Relaxed structures from a DFT study of Al(CH3)I adsorbed on Al/Cu-terminated η2-CuAl(001) (axes b < c < a)

They can include metastable forms and reference structures, such as a clean host or a free molecule. Learned potentials proposed many of the starting structures, and made any amorphous part.

A slab (Al61CCu55H3I), relaxed in rev-vdW-DF2 with the first 80 atoms held:
121
Lattice="11.861 0 0 -5.7262 10.3872 0 0 0 30" pbc="T T F"
Al 3.222 1.439 6
Cu 5.719 1.651 6.026
Al -0.295 3.516 6
Cu 2.202 3.728 6.026
Al 8.048 5.594 6
Cu -1.315 5.806 6.026
Al 4.531 7.671 6
Cu 7.028 7.883 6.026
Al 1.013 9.749 6
Cu 3.511 9.961 6.026
Al 8.217 1.863 6.053
Al 4.699 3.94 6.053
Al 1.182 6.018 6.053
Al -2.335 8.095 6.053
Al 6.008 10.173 6.053
Cu 1.074 1.818 7.314
Cu 9.417 3.895 7.314
Cu 5.9 5.973 7.314
Cu 2.382 8.05 7.314
Cu -1.135 10.128 7.314
Cu 10.333 1.429 7.399
Cu 6.815 3.507 7.399
Cu 3.298 5.584 7.399
Cu -0.219 7.662 7.399
Cu -3.737 9.739 7.399
Al 5.745 1.694 8.638
Al 2.228 3.772 8.638
Al -1.29 5.849 8.638
Al 7.054 7.926 8.638
Al 3.536 10.004 8.638
Al 2.954 0.985 8.86
Al -0.563 3.063 8.86
Al 7.78 5.14 8.86
Al 4.263 7.217 8.86
Al 0.745 9.295 8.86
Al 0.163 0.276 9.083
Al 8.507 2.353 9.083
Al 4.989 4.431 9.083
Al 1.472 6.508 9.083
Al -2.046 8.586 9.083
Cu 7.436 0.541 10.321
Cu 3.919 2.618 10.321
Cu 0.401 4.696 10.321
Cu -3.116 6.773 10.321
Cu 5.227 8.851 10.321
Cu 4.834 0.152 10.406
Cu 1.317 2.229 10.406
Cu -2.201 4.307 10.406
Cu 6.143 6.384 10.406
Cu 2.625 8.462 10.406
Al 9.552 0.107 11.668
Cu 0.189 0.319 11.694
Al 2.686 0.531 11.72
Al 6.035 2.185 11.668
Cu 8.532 2.397 11.694
Al -0.832 2.608 11.72
Al 2.517 4.262 11.668
Cu 5.015 4.474 11.694
Al 7.512 4.686 11.72
Al -1 6.34 11.668
Cu 1.497 6.551 11.694
Al 3.995 6.763 11.72
Al -4.518 8.417 11.668
Cu -2.02 8.629 11.694
Al 0.477 8.841 11.72
Cu 7.404 0.486 12.982
Cu 3.886 2.564 12.982
Cu 0.369 4.641 12.982
Cu -3.148 6.718 12.982
Cu 5.195 8.796 12.982
Cu 4.802 0.097 13.067
Cu 1.284 2.175 13.067
Cu -2.233 4.252 13.067
Cu 6.111 6.33 13.067
Cu 2.593 8.407 13.067
Al 0.214 0.362 14.305
Al 8.557 2.44 14.305
Al 5.04 4.517 14.305
Al 1.523 6.595 14.305
Al -1.995 8.672 14.305
Al 2.273 3.833 14.527
Al -1.254 5.911 14.533
Al 7.086 7.996 14.528
Al 5.75 1.734 14.591
Al 3.569 10.027 14.59
Al 2.95 1.044 14.742
Al -0.537 3.11 14.743
Al 7.809 5.186 14.743
Al 4.316 7.243 14.742
Al 0.772 9.341 14.751
Cu 7.69 0.972 16.065
Cu 10.227 1.313 16.078
Cu 6.765 3.357 16.078
Cu 3.223 5.437 16.063
Cu -0.302 7.521 16.081
Cu -3.829 9.602 16.063
Cu 4.195 3.057 16.2
Cu 0.665 5.14 16.162
Cu -2.855 7.218 16.162
Cu 5.478 9.305 16.2
Al 0.577 0.999 17.12
Al 5.422 5.142 17.12
Al 1.92 7.249 17.106
Al -1.613 9.336 17.106
Cu 3.049 1.143 17.237
Cu -0.468 3.222 17.235
Cu 7.874 5.3 17.235
Cu 4.355 7.377 17.237
Cu 0.85 9.471 17.229
Al 2.005 3.388 17.303
Al -1.54 5.426 17.274
Al 6.826 7.546 17.303
Al 8.891 3.004 17.366
Al 5.544 1.386 17.508
Al 3.363 9.679 17.506
Al 7.234 0.202 19.34
I 8.573 2.458 20.029
H 0.474 8.837 20.908
C 1.029 9.774 21.071
H 6.121 0.064 21.664
H 1.928 9.543 21.661

A slab (Al61CCu55H3I), relaxed in rev-vdW-DF2 with the first 80 atoms held:
121
Lattice="11.861 0 0 -5.7262 10.3872 0 0 0 30" pbc="T T F"
Al 3.222 1.439 6
Cu 5.719 1.651 6.026
Al -0.295 3.516 6
Cu 2.202 3.728 6.026
Al 8.048 5.594 6
Cu -1.315 5.806 6.026
Al 4.531 7.671 6
Cu 7.028 7.883 6.026
Al 1.013 9.749 6
Cu 3.511 9.961 6.026
Al 8.217 1.863 6.053
Al 4.699 3.94 6.053
Al 1.182 6.018 6.053
Al -2.335 8.095 6.053
Al 6.008 10.173 6.053
Cu 1.074 1.818 7.314
Cu 9.417 3.895 7.314
Cu 5.9 5.973 7.314
Cu 2.382 8.05 7.314
Cu -1.135 10.128 7.314
Cu 10.333 1.429 7.399
Cu 6.815 3.507 7.399
Cu 3.298 5.584 7.399
Cu -0.219 7.662 7.399
Cu -3.737 9.739 7.399
Al 5.745 1.694 8.638
Al 2.228 3.772 8.638
Al -1.29 5.849 8.638
Al 7.054 7.926 8.638
Al 3.536 10.004 8.638
Al 2.954 0.985 8.86
Al -0.563 3.063 8.86
Al 7.78 5.14 8.86
Al 4.263 7.217 8.86
Al 0.745 9.295 8.86
Al 0.163 0.276 9.083
Al 8.507 2.353 9.083
Al 4.989 4.431 9.083
Al 1.472 6.508 9.083
Al -2.046 8.586 9.083
Cu 7.436 0.541 10.321
Cu 3.919 2.618 10.321
Cu 0.401 4.696 10.321
Cu -3.116 6.773 10.321
Cu 5.227 8.851 10.321
Cu 4.834 0.152 10.406
Cu 1.317 2.229 10.406
Cu -2.201 4.307 10.406
Cu 6.143 6.384 10.406
Cu 2.625 8.462 10.406
Al 9.552 0.107 11.668
Cu 0.189 0.319 11.694
Al 2.686 0.531 11.72
Al 6.035 2.185 11.668
Cu 8.532 2.397 11.694
Al -0.832 2.608 11.72
Al 2.517 4.262 11.668
Cu 5.015 4.474 11.694
Al 7.512 4.686 11.72
Al -1 6.34 11.668
Cu 1.497 6.551 11.694
Al 3.995 6.763 11.72
Al -4.518 8.417 11.668
Cu -2.02 8.629 11.694
Al 0.477 8.841 11.72
Cu 7.404 0.486 12.982
Cu 3.886 2.564 12.982
Cu 0.369 4.641 12.982
Cu -3.148 6.718 12.982
Cu 5.195 8.796 12.982
Cu 4.802 0.097 13.067
Cu 1.284 2.175 13.067
Cu -2.233 4.252 13.067
Cu 6.111 6.33 13.067
Cu 2.593 8.407 13.067
Al 0.214 0.362 14.305
Al 8.557 2.44 14.305
Al 5.04 4.517 14.305
Al 1.523 6.595 14.305
Al -1.995 8.672 14.305
Al 5.788 1.757 14.529
Al 2.258 3.835 14.536
Al -1.243 5.909 14.531
Al 3.571 10.069 14.531
Al 7.059 7.945 14.63
Al 7.827 5.153 14.729
Al 4.253 7.267 14.733
Al 0.777 9.345 14.735
Al 2.987 1.035 14.781
Al -0.536 3.124 14.751
Cu 10.246 1.303 16.059
Cu 6.727 3.362 16.073
Cu 3.221 5.434 16.068
Cu -2.862 7.188 16.105
Cu -0.304 7.542 16.053
Cu 7.706 0.989 16.169
Cu 4.17 3.031 16.182
Cu 0.662 5.158 16.18
Cu 5.497 9.289 16.155
Cu -3.778 9.581 16.155
Al 0.606 1.115 17.005
Al 8.936 3.083 17.121
Al 5.426 5.161 17.123
Al 1.899 7.228 17.112
Cu 7.88 5.287 17.222
Cu 4.355 7.374 17.22
Cu 0.885 9.453 17.227
Cu 3.043 1.109 17.333
Al 5.506 1.263 17.288
Cu -0.479 3.277 17.254
Al 2.018 3.418 17.341
Al -1.519 5.527 17.349
Al 3.344 9.632 17.324
Al -1.56 9.213 17.37
Al 6.847 7.529 17.539
Al -4.067 9.52 18.846
H -0.205 0.723 19.802
I -1.814 8.559 20.059
C 0.72 0.262 20.184
H 1.376 1.066 20.551
H -5.281 10 21.032

A slab (Al61CCu55H3I), relaxed in rev-vdW-DF2 with the first 80 atoms held:
121
Lattice="11.861 0 0 -5.7262 10.3872 0 0 0 30" pbc="T T F"
Al 3.222 1.439 6
Cu 5.719 1.651 6.026
Al -0.295 3.516 6
Cu 2.202 3.728 6.026
Al 8.048 5.594 6
Cu -1.315 5.806 6.026
Al 4.531 7.671 6
Cu 7.028 7.883 6.026
Al 1.013 9.749 6
Cu 3.511 9.961 6.026
Al 8.217 1.863 6.053
Al 4.699 3.94 6.053
Al 1.182 6.018 6.053
Al -2.335 8.095 6.053
Al 6.008 10.173 6.053
Cu 1.074 1.818 7.314
Cu 9.417 3.895 7.314
Cu 5.9 5.973 7.314
Cu 2.382 8.05 7.314
Cu -1.135 10.128 7.314
Cu 10.333 1.429 7.399
Cu 6.815 3.507 7.399
Cu 3.298 5.584 7.399
Cu -0.219 7.662 7.399
Cu -3.737 9.739 7.399
Al 5.745 1.694 8.638
Al 2.228 3.772 8.638
Al -1.29 5.849 8.638
Al 7.054 7.926 8.638
Al 3.536 10.004 8.638
Al 2.954 0.985 8.86
Al -0.563 3.063 8.86
Al 7.78 5.14 8.86
Al 4.263 7.217 8.86
Al 0.745 9.295 8.86
Al 0.163 0.276 9.083
Al 8.507 2.353 9.083
Al 4.989 4.431 9.083
Al 1.472 6.508 9.083
Al -2.046 8.586 9.083
Cu 7.436 0.541 10.321
Cu 3.919 2.618 10.321
Cu 0.401 4.696 10.321
Cu -3.116 6.773 10.321
Cu 5.227 8.851 10.321
Cu 4.834 0.152 10.406
Cu 1.317 2.229 10.406
Cu -2.201 4.307 10.406
Cu 6.143 6.384 10.406
Cu 2.625 8.462 10.406
Al 9.552 0.107 11.668
Cu 0.189 0.319 11.694
Al 2.686 0.531 11.72
Al 6.035 2.185 11.668
Cu 8.532 2.397 11.694
Al -0.832 2.608 11.72
Al 2.517 4.262 11.668
Cu 5.015 4.474 11.694
Al 7.512 4.686 11.72
Al -1 6.34 11.668
Cu 1.497 6.551 11.694
Al 3.995 6.763 11.72
Al -4.518 8.417 11.668
Cu -2.02 8.629 11.694
Al 0.477 8.841 11.72
Cu 7.404 0.486 12.982
Cu 3.886 2.564 12.982
Cu 0.369 4.641 12.982
Cu -3.148 6.718 12.982
Cu 5.195 8.796 12.982
Cu 4.802 0.097 13.067
Cu 1.284 2.175 13.067
Cu -2.233 4.252 13.067
Cu 6.111 6.33 13.067
Cu 2.593 8.407 13.067
Al 0.214 0.362 14.305
Al 8.557 2.44 14.305
Al 5.04 4.517 14.305
Al 1.523 6.595 14.305
Al -1.995 8.672 14.305
Al 5.777 1.764 14.528
Al 7.099 7.988 14.527
Al 3.572 10.065 14.534
Al 2.26 3.796 14.589
Al -1.286 5.887 14.592
Al 3.006 1.011 14.743
Al 7.775 5.199 14.742
Al 4.289 7.265 14.743
Al 0.774 9.341 14.744
Al -0.535 3.107 14.751
Cu 10.25 1.289 16.081
Cu 6.723 3.37 16.064
Cu 0.655 5.127 16.066
Cu 3.192 5.468 16.078
Cu -0.27 7.512 16.079
Cu -3.812 9.592 16.063
Cu 7.697 0.986 16.162
Cu 4.168 3.073 16.201
Cu -2.84 7.212 16.199
Cu 5.491 9.294 16.161
Al 0.61 1.015 17.107
Al 8.941 3.105 17.105
Al 5.403 5.153 17.12
Al -1.613 9.297 17.12
Cu 3.046 1.145 17.238
Cu -0.458 3.238 17.229
Cu 7.875 5.298 17.236
Cu 4.358 7.377 17.235
Cu 0.839 9.455 17.236
Al 5.517 1.314 17.303
Al 6.831 7.543 17.303
Al 3.286 9.581 17.274
Al 1.856 7.159 17.366
Al 2.051 3.446 17.502
Al -1.492 5.545 17.511
Al 0.192 4.364 19.338
I 1.549 6.607 20.03
H -0.833 2.6 20.898
C -0.29 3.543 21.066
H 0.607 3.323 21.665
H -0.938 4.211 21.654

A slab (Al61CCu55H3I), relaxed in rev-vdW-DF2 with the first 80 atoms held:
121
Lattice="11.861 0 0 -5.7262 10.3872 0 0 0 30" pbc="T T F"
Al 3.222 1.439 6
Cu 5.719 1.651 6.026
Al -0.295 3.516 6
Cu 2.202 3.728 6.026
Al 8.048 5.594 6
Cu -1.315 5.806 6.026
Al 4.531 7.671 6
Cu 7.028 7.883 6.026
Al 1.013 9.749 6
Cu 3.511 9.961 6.026
Al 8.217 1.863 6.053
Al 4.699 3.94 6.053
Al 1.182 6.018 6.053
Al -2.335 8.095 6.053
Al 6.008 10.173 6.053
Cu 1.074 1.818 7.314
Cu 9.417 3.895 7.314
Cu 5.9 5.973 7.314
Cu 2.382 8.05 7.314
Cu -1.135 10.128 7.314
Cu 10.333 1.429 7.399
Cu 6.815 3.507 7.399
Cu 3.298 5.584 7.399
Cu -0.219 7.662 7.399
Cu -3.737 9.739 7.399
Al 5.745 1.694 8.638
Al 2.228 3.772 8.638
Al -1.29 5.849 8.638
Al 7.054 7.926 8.638
Al 3.536 10.004 8.638
Al 2.954 0.985 8.86
Al -0.563 3.063 8.86
Al 7.78 5.14 8.86
Al 4.263 7.217 8.86
Al 0.745 9.295 8.86
Al 0.163 0.276 9.083
Al 8.507 2.353 9.083
Al 4.989 4.431 9.083
Al 1.472 6.508 9.083
Al -2.046 8.586 9.083
Cu 7.436 0.541 10.321
Cu 3.919 2.618 10.321
Cu 0.401 4.696 10.321
Cu -3.116 6.773 10.321
Cu 5.227 8.851 10.321
Cu 4.834 0.152 10.406
Cu 1.317 2.229 10.406
Cu -2.201 4.307 10.406
Cu 6.143 6.384 10.406
Cu 2.625 8.462 10.406
Al 9.552 0.107 11.668
Cu 0.189 0.319 11.694
Al 2.686 0.531 11.72
Al 6.035 2.185 11.668
Cu 8.532 2.397 11.694
Al -0.832 2.608 11.72
Al 2.517 4.262 11.668
Cu 5.015 4.474 11.694
Al 7.512 4.686 11.72
Al -1 6.34 11.668
Cu 1.497 6.551 11.694
Al 3.995 6.763 11.72
Al -4.518 8.417 11.668
Cu -2.02 8.629 11.694
Al 0.477 8.841 11.72
Cu 7.404 0.486 12.982
Cu 3.886 2.564 12.982
Cu 0.369 4.641 12.982
Cu -3.148 6.718 12.982
Cu 5.195 8.796 12.982
Cu 4.802 0.097 13.067
Cu 1.284 2.175 13.067
Cu -2.233 4.252 13.067
Cu 6.111 6.33 13.067
Cu 2.593 8.407 13.067
Al 0.214 0.362 14.305
Al 8.557 2.44 14.305
Al 5.04 4.517 14.305
Al 1.523 6.595 14.305
Al -1.995 8.672 14.305
Al 5.779 1.759 14.531
Al 2.271 3.835 14.529
Al -1.26 5.912 14.536
Al 7.101 7.987 14.531
Al 3.542 10.023 14.629
Al 2.986 1.036 14.735
Al 4.309 7.23 14.73
Al 0.736 9.345 14.734
Al -0.53 3.112 14.782
Al 7.807 5.202 14.751
Cu 6.73 3.38 16.06
Cu 3.21 5.439 16.073
Cu -0.297 7.511 16.068
Cu 5.482 9.265 16.105
Cu -3.821 9.62 16.053
Cu 7.705 0.98 16.154
Cu 10.292 1.27 16.156
Cu 4.189 3.066 16.169
Cu 0.653 5.108 16.182
Cu -2.855 7.235 16.181
Al 8.951 3.193 17.005
Al 5.42 5.161 17.12
Al 1.909 7.239 17.123
Al -1.618 9.306 17.112
Cu 3.094 1.144 17.228
Cu 4.362 7.364 17.223
Cu 0.838 9.451 17.22
Al 5.553 1.323 17.324
Cu -0.473 3.186 17.333
Al 1.989 3.341 17.288
Cu 7.865 5.355 17.255
Al -1.498 5.496 17.342
Al 6.825 7.604 17.348
Al 0.648 0.904 17.371
Al 3.331 9.608 17.535
Al 10.002 1.216 18.846
H 8.113 2.773 19.8
I 0.389 0.251 20.06
C 9.044 2.327 20.187
H 9.682 3.141 20.561
H 8.774 1.67 21.031

A slab (Al61CCu55H3I), relaxed in rev-vdW-DF2 with the first 80 atoms held:
121
Lattice="11.861 0 0 -5.7262 10.3872 0 0 0 30" pbc="T T F"
Al 3.222 1.439 6
Cu 5.719 1.651 6.026
Al -0.295 3.516 6
Cu 2.202 3.728 6.026
Al 8.048 5.594 6
Cu -1.315 5.806 6.026
Al 4.531 7.671 6
Cu 7.028 7.883 6.026
Al 1.013 9.749 6
Cu 3.511 9.961 6.026
Al 8.217 1.863 6.053
Al 4.699 3.94 6.053
Al 1.182 6.018 6.053
Al -2.335 8.095 6.053
Al 6.008 10.173 6.053
Cu 1.074 1.818 7.314
Cu 9.417 3.895 7.314
Cu 5.9 5.973 7.314
Cu 2.382 8.05 7.314
Cu -1.135 10.128 7.314
Cu 10.333 1.429 7.399
Cu 6.815 3.507 7.399
Cu 3.298 5.584 7.399
Cu -0.219 7.662 7.399
Cu -3.737 9.739 7.399
Al 5.745 1.694 8.638
Al 2.228 3.772 8.638
Al -1.29 5.849 8.638
Al 7.054 7.926 8.638
Al 3.536 10.004 8.638
Al 2.954 0.985 8.86
Al -0.563 3.063 8.86
Al 7.78 5.14 8.86
Al 4.263 7.217 8.86
Al 0.745 9.295 8.86
Al 0.163 0.276 9.083
Al 8.507 2.353 9.083
Al 4.989 4.431 9.083
Al 1.472 6.508 9.083
Al -2.046 8.586 9.083
Cu 7.436 0.541 10.321
Cu 3.919 2.618 10.321
Cu 0.401 4.696 10.321
Cu -3.116 6.773 10.321
Cu 5.227 8.851 10.321
Cu 4.834 0.152 10.406
Cu 1.317 2.229 10.406
Cu -2.201 4.307 10.406
Cu 6.143 6.384 10.406
Cu 2.625 8.462 10.406
Al 9.552 0.107 11.668
Cu 0.189 0.319 11.694
Al 2.686 0.531 11.72
Al 6.035 2.185 11.668
Cu 8.532 2.397 11.694
Al -0.832 2.608 11.72
Al 2.517 4.262 11.668
Cu 5.015 4.474 11.694
Al 7.512 4.686 11.72
Al -1 6.34 11.668
Cu 1.497 6.551 11.694
Al 3.995 6.763 11.72
Al -4.518 8.417 11.668
Cu -2.02 8.629 11.694
Al 0.477 8.841 11.72
Cu 7.404 0.486 12.982
Cu 3.886 2.564 12.982
Cu 0.369 4.641 12.982
Cu -3.148 6.718 12.982
Cu 5.195 8.796 12.982
Cu 4.802 0.097 13.067
Cu 1.284 2.175 13.067
Cu -2.233 4.252 13.067
Cu 6.111 6.33 13.067
Cu 2.593 8.407 13.067
Al 0.214 0.362 14.305
Al 8.557 2.44 14.305
Al 5.04 4.517 14.305
Al 1.523 6.595 14.305
Al -1.995 8.672 14.305
Al 5.788 1.772 14.533
Al 2.269 3.837 14.532
Al -1.255 5.922 14.535
Al 7.103 7.965 14.55
Al 3.529 10.033 14.607
Al 2.987 1.042 14.75
Al 7.826 5.178 14.749
Al 4.29 7.257 14.746
Al 0.738 9.358 14.745
Al -0.526 3.115 14.76
Cu 3.22 5.449 16.049
Cu -3.822 9.611 16.049
Cu 10.261 1.294 16.075
Cu 6.725 3.389 16.085
Cu -0.294 7.523 16.074
Cu 5.483 9.266 16.066
Cu 7.702 1.003 16.186
Cu 4.181 3.076 16.191
Cu 0.664 5.144 16.185
Cu -2.871 7.242 16.211
Al 8.931 3.103 17.11
Al 1.943 7.276 17.106
Al -1.605 9.321 17.106
Al 0.573 0.96 17.172
Cu 3.046 1.149 17.248
Al 5.42 5.197 17.16
Cu 4.381 7.38 17.243
Cu 0.872 9.464 17.237
Al 5.524 1.318 17.315
Cu -0.47 3.224 17.266
Al 1.995 3.385 17.308
Cu 7.859 5.34 17.253
Al -1.523 5.484 17.311
Al 6.846 7.645 17.503
Al 3.377 9.799 17.553
Al 4.353 8.302 19.466
I -4.858 8.835 20.039
H 2.485 7.495 21.03
C 3.561 7.689 21.158
H 4.042 6.758 21.496
H 3.683 8.441 21.953
